DFT results

zircon-type HfSiO4 | GLLB-SC | calculated band gap: 8.83 eV [measured: HfSiO4 (amorphous): band gap = 6.0 eV]
Al2PtLi (Fm-3m) | PET-OMAD-S (machine-learned potential) | shear modulus (Hill average): 50.06 GPa | Young's modulus (Hill average): 132.0 GPa | elastic constant C11: 143.5 GPa | elastic constant C12: 109.7 GPa | elastic constant C44: 99.41 GPa | Poisson's ratio (Hill average): 0.318
Mo3TaTi2 (P2/m) | HSE06 (remark: doubtful: it includes the strain energy of another functional's geometry) | energy of formation: -0.04 eV per atom
Zn3Al2O6 (R3m) | PET-OMat-S (machine-learned potential) | bulk modulus: 162 GPa
In2GaF5 (I4mm), +2% uniaxial strain along [110], other dimensions held | r2SCAN+rVV10 | lowest optical phonon at the zone centre (negative if imaginary): 45.49 cm⁻¹
ordered Ga2CS0.5Se0.5 (I-4) | PBEsol (remark: without LO-TO splitting) | top optical phonon: 695 cm⁻¹
ordered Mg0.4Cd0.6Se0.6Te0.4 (R3m), -2.4% uniaxial deformation along [0001] | B1WC | calculated band gap: 1.28 eV
SnGaCu2Sr (Imm2) | r²SCAN | bulk modulus: 68 GPa